Calculated properties

1. Y2Ni3RuAs4 (space group P-4m2): r2SCAN fractional change in magnetic moment per fractional change in volume 2.42, hydrostatic bulk modulus 140 GPa